VGeO4 (space group I-4) by PET-OMat-S (machine-learned potential) => bulk modulus 17 GPa